First-principles data

DFT-HSE06 run on a C vacancy near the interface of SiO2 on 4H-SiC(1-100), 5.6 Å into the 4H-SiC from interface 1, at a site bonded to 4 Si (remark: one site in one model; shallow levels aren't counted) finished: stable charge state in the p-type limit (E_F at the top of the 4H-SiC valence band) = 2 e, q(E_F = E_C), 4H-SiC = -4 e